Simulation summary

At the DFT (PBE) level, ε-TiH2 (I4/mmm) (+3.38% shear strain between [001] and [110]) shows a N(E) within ~0.2 eV of E$_{F}$ of 0.357 states/eV per atom and a mean Fermi speed of 2.534 10⁵ m/s.